Calculated properties

- the reaction (MeCp)* → cyclo[C(CH2)CHCHCHCH]* + H* on Sc/Si-terminated ScSi(010) (axes c < a < b): optB88-vdW//rev-vdW-DF2 (remark: not checked against measurements) reaction energy relative to isolated adsorbed species, without coadsorbate interactions -0.01 eV
- gas-phase reaction Ir(acac)(cod) → Ir(cyclo[CH2CH2CHCHCH2CHCHCH])(acac) + H, acac: acetylacetonate, cod: 1,5-cyclooctadiene: RPBE//PBE0-D3(BJ) (remark: not checked against measurements) Δ_rH(298 K) 346.5 kJ mol⁻¹
- a-Si2N2O, one H2O molecule, at the bottleneck of one simulation cell, within a ring of 7 Si, 5 N and 2 O, centered 1.89 Å from the nearest atom of the unperturbed glass, shortest contact H···O 1.29 Å: transition-state theory on r2SCAN+rVV10 (remark: not checked against measurements; a learned potential made the glass; for the intact gas, which may also react with the glass; uncertain by an order of magnitude or more; a real film may be far more permeable) decadic logarithm of the gas permeability coefficient in mol·m⁻¹·s⁻¹·Pa⁻¹ for that cell at infinite dilution and 200 °C -46.7, decadic logarithm of the gas permeability coefficient in mol·m⁻¹·s⁻¹·Pa⁻¹ for that cell at infinite dilution and 400 °C -37.8, decadic logarithm of the gas permeability coefficient in mol·m⁻¹·s⁻¹·Pa⁻¹ for that cell at infinite dilution and 900 °C -28.7
- an O vacancy near the interface of amorphous HfO2 on amorphous InGaZnO4, 6.7 Å into the amorphous InGaZnO4 from interface 2, total charge +2, reaction: H in the O vacancy + H on a nearby anion → the vacancy + H2: DFT (r2SCAN) (remark: one path at one site in one model; the H2 is bound to the site; the reactants have a lower arrangement; not checked against measurements) forward energy barrier 1.18 eV
- SiO2/Si(001) (model 4), O atom (bonded to 1 H at 0.96 Å and 1 Si at 1.60 Å with an angle of 121°; 7.5 Å into the amorphous SiO2 from the interface) in a stack: HSE06 ΔSCF (remark: atoms' shifts narrowly missed their lab check; one small model of the interface) O 1s core-level shift with respect to the mean binding energy in the a-SiO2 interior 0.05 eV
- the reaction CH2CH* → CH2C* + H* on Al-terminated γ-TiAl(110): rev-vdW-DF2 carbon-hydrogen distance in the activated complex (bond being broken) 1.57 angstrom, ν_imag of the transition state (magnitude, slab frozen) 924 1/cm, net adsorbate charge at the transition state from Bader analysis -2.31 e, ZPE(TS) − ZPE(reactant state) -0.13 eV
- gaseous AuMe⁺, doublet, cation of: methylgold: ωB97X-D3(BJ) zero-point energy E_ZP 0.955 eV, min. harmonic vib. freq. 466 1/cm, highest harmonic frequency ω_max 3210 1/cm
- isolated neutral Mo–W diatomic system, zero of energy at infinitely separated atoms, lowest electronic state obtained: scalar-relativistic Hartree-Fock (remark: not checked against measurements; lacks spin-orbit coupling, which matters here) interaction energy ΔE_int at 1.8 Å 5.139 eV, interaction energy ΔE_int at 2 Å 2.554 eV
- CC(O)O on Mo(321): rev-vdW-DF2 (remark: this method missed its lab check) formation energy relative to CH4(g), H2O(g) and H2(g) 0.85 eV
- protolysis reaction PtCl2(CO)2(g) + CH3CH(CH3)OH(g) → Pt(CH3CH(CH3)O)Cl(CO)2(g) + HCl(g): transition-state theory with Eckart tunneling on PBE0-D3(BJ)//ωB97X-D3(BJ) (remark: the same calculation in ωB97M-V missed its lab check on rates) log10 rate constant (cm3 molecule-1 s-1, 100 °C, high-P limit) -28.4, log10 rate constant (cm3 molecule-1 s-1, 200 °C, high-P limit) -25.7, log10 rate constant (cm3 molecule-1 s-1, 300 °C, high-P limit) -24.0, log10 rate constant (cm3 molecule-1 s-1, 400 °C, high-P limit) -22.8
- aqueous [Ce(H2O)9]⁴⁺, tricapped trigonal prismatic, singlet: B3LYP-D4/C-PCM with no outer waters minimum Ce–O(H2O) bond distance 2.429 angstrom, longest Ce–OH2 bond length 2.459 angstrom
- charge-compensated Yb-doped tetragonal HfO2 (P42/nmc) with Yb on 18.8% of cation sites and vacancies on 4.69% of O sites, fully relaxed Hf26Yb6O61 supercell, one special quasi-random structure: r2SCAN+rVV10 (remark: the tetragonal cell is distorted, and is tetragonal only on average; nearer to cubic than to tetragonal) cell volume normalised by the number of cation sites 33.22 Å³
- short-circuited capacitor of tetragonal P4mm PbTiO3(001) with Rh-terminated RhAl(001) electrodes, 16 cation planes thick, ending in TiO2 below and PbO above, CsCl-type RhAl strained to fit the film, abrupt single-domain model: PBEsol on r2SCAN+rVV10 geometries (remark: not checked against measurements; the electrode is strained by up to 7.8%; carriers spilled into the film in r2SCAN+rVV10, so barriers and fields reflect a pinned band edge, not the interface) up-minus-down polarization difference in n-type SBH, averaged over both electrodes 0.50 eV
- aqueous cleavage of the Si-O bond of Si(OH)2(O⁻)-OSiH3 (a cluster model of SiO2 in an alkali) by HF, plus 3 explicit H2O, etchant conc. 1 M, proceeding associatively: ωB97M-V/C-PCM//B3LYP-D4 (remark: this method missed its lab check; the change with temperature is unreliable) log10 of the Eyring rate constant per bond (s⁻¹) at 80 °C and 1 M etchant 5.7
- wurtzite GaN in P63mc, Cd on Ga's site, net spin 1 μB at charge 0 and 0 μB at charge -1: DFT (r2SCAN) (remark: from an extrapolated curve; such barriers missed their lab check, and real ones can be far lower) classical barrier to hole trapping by the defect in charge state -1, from configuration-coordinate curves 0.00 eV
- (Lu, Ta) co-doped monoclinic HfO2 (P21/c) with 12.5% Lu and 12.5% Ta on the cation sites, fully relaxed Hf24Lu4Ta4O64 supercell, one special quasi-random structure: DFT (r2SCAN) (remark: not checked against measurements) average high-frequency dielectric constant ε_∞ 4.62
- N2O adsorbed on H-terminated Si(100)-(2×1) with one H per dimer atom, associative (non-dissociative) adsorption at 0.85 nm⁻²: rev-vdW-DF2//r2SCAN+rVV10 (remark: not checked against measurements; at best metastable, as a reacted form is lower in r2SCAN+rVV10) adsorption energy, negative when adsorption is favourable -0.15 eV
- AlH2* dissociation to AlH* + H* on the IrAl(110) surface exposing both Al and Ir: rev-vdW-DF2 aluminum-hydrogen distance in the activated complex (bond being broken) 2.97 angstrom, ν_imag of the transition state (magnitude, slab frozen) 348 1/cm, net adsorbate charge at the transition state from Bader analysis 1.09 e, ZPE(TS) − ZPE(reactant state) -0.06 eV
- gas-phase reaction GeMe3(CF3) → GeMe3 + CF3: a collision-limit estimate on CCSD(T)//PBE0-D3(BJ) (remark: not checked against measurements) log10 k_∞ (s⁻¹), upper bound, 200 °C -19.1, log10 k_∞ (s⁻¹), upper bound, 300 °C -12.4, log10 k_∞ (s⁻¹), upper bound, 400 °C -7.7
- gas-phase dissociative ionization e⁻ + MgEt(OH) → Mg(OH) + C2H5⁺ + 2 e⁻: r2SCAN-D4//ωB97X-D3(BJ) (remark: not checked against measurements) thermodynamic threshold energy at 0 K 10.38 eV
- fluorite cerium dioxide, F_{i} defect, each chemical potential set to the energy per atom of the pure element: r2SCAN with HSE06 band edges (remark: a lower state may be missing; not checked against measurements) formation energy with the Fermi level at midgap -1.35 eV, energetically most favorable charge state, Fermi level halfway between VBM and CBM -1 e
- amorphous SiO2 with 4.1 OH per nm², tricarbonyl(trimethylenemethane)ruthenium adsorbed on a full inhibitor layer of (dimethylamino)trimethylsilane (bound by SiMe3(NMe2) + H* → SiC3H9* + C2H7N; 2.8 per nm²), 1.45 nm² cell: HSE06-D3(BJ)//r2SCAN+rVV10 (remark: not checked against measurements; one patch of a glass that a learned potential made; the slab has a lower form) energy change on adsorption of the intact molecule (negative if bound) -0.57 eV
- vacuum-separated ZrO2 (001) slab containing 6 cation planes and constructed from the non-centrosymmetric orthorhombic structure (space group Pca2_1), polar axis c, with 1 × (3 O replaced by 2 N) on each face per 27 Å² cell, faces named by its polarization as cut: r2SCAN+rVV10 (remark: not checked against measurements; the film left that phase as it relaxed, and what it became depends on the search; the k-mesh can miss a band edge) IP of the P+ surface 6.38 eV, ionization potential (IP) of the negative polar face 5.85 eV, electron affinity χ of the positively poled surface 3.79 eV, electron affinity (negative polarization face) 3.26 eV, computed band-gap energy (counting any surface states) 2.59 eV
- gaseous LaI2(OH), name: hydroxodiiodolanthanum: r2SCAN-D4//ωB97X-D3(BJ) (remark: not checked against measurements) IP_vert 8.70 eV, AIE (cation rearranges) 8.14 eV, adiabatic electron affinity E_ea 1.34 eV
- isolated neutral Zn–Cd diatomic system, zero of energy at infinitely separated atoms, lowest electronic state obtained: scalar-relativistic PBE0 (remark: not checked against measurements) interaction energy ΔE_int at 0.8 Å 405.8 eV, interaction energy ΔE_int at 0.9 Å 257.4 eV, interaction energy ΔE_int at 1 Å 165.7 eV, interaction energy ΔE_int at 1.1 Å 106.2 eV, interaction energy ΔE_int at 1.2 Å 67.83 eV, interaction energy ΔE_int at 1.3 Å 43.88 eV
- aqueous conversion of [SnF(OH)(H2O)2] (seesaw, singlet) to [SnF(OH)] (bent, singlet), reaction balanced with liquid water: LC-ωPBE-D3(BJ)/SMD//B3LYP-D4 with no outer waters (remark: not checked against measurements) standard-state Gibbs free energy change (25 °C) 7.2 kJ mol⁻¹
- wurtzite indium(III) nitride, Cl_{N} defect: DFT (r2SCAN) d_NN(Cl–In) at q = +2 2.59 angstrom, Δr(Cl) from the lattice site, q = +2 0.07 angstrom
- gaseous N2, partial pressure 10 Pa in 100 Pa of N2: unimolecular rate theory on ωB97M(2)//PBE0-D3(BJ) (remark: the same calculation in ωB97M-V missed its lab check on main-group rates) log k upper limit (base 10, k in s⁻¹) for total one-step unimolecular decomposition at 100 °C -123.5, log k upper limit (base 10, k in s⁻¹) for total one-step unimolecular decomposition at 200 °C -96.0, log k upper limit (base 10, k in s⁻¹) for total one-step unimolecular decomposition at 300 °C -78.2, log k upper limit (base 10, k in s⁻¹) for total one-step unimolecular decomposition at 400 °C -65.6
- an O vacancy in amorphous InGaZnO4 of low density (5.24 g/cm³), 168-atom sample no. 8, Fermi level at the conduction band minimum, against ½O2: DFT (r2SCAN) (remark: a learned potential made the glass; not checked against measurements; corrected for the glass's own relaxation) min. E_f over sites (charge state 0) 2.66 eV
- fcc Cu(100) surface with one Si adatom per surface cell, 102 Å² surface supercell: LAK + Boltzmann transport (remark: the same calculation in r2SCAN missed its lab check) drift-momentum loss fraction 1 − p on electron scattering (specular = 0) 0.532, resistivity increase due to surface scattering times film thickness, per surface, for thick films 6.07 μΩ cm nm, diffuse scattering cross-section per defect, σ_diff 53.7 Å², Δ(ρt) relative to the clean surface, per defect per nm² 6.13 μΩ cm nm
- NEt3 adsorbed on amorphous Si3N4 with 4.3 NH2 and 4.3 NH per nm², associative (non-dissociative) adsorption at 0.86 nm⁻²: HSE06-D3//r2SCAN+rVV10 (remark: not checked against measurements; one small patch, and a learned potential made the glass; the surface is metastable, as it has a lower form) adsorption energy, negative when adsorption is favourable -0.73 eV
- gas-phase reaction SnMe4 + HF → SnMe3F + CH4: transition-state theory on r2SCAN-D4//PBE0-D3(BJ) (remark: not checked against measurements; the barrier from the reactants' complex may be much higher) log10(k_obs/s⁻¹) under pseudo-first-order conditions, 100 Pa co-reactant, 200 °C -3.6, log10(k_obs/s⁻¹) under pseudo-first-order conditions, 100 Pa co-reactant, 300 °C -2.4, log10(k_obs/s⁻¹) under pseudo-first-order conditions, 100 Pa co-reactant, 400 °C -1.5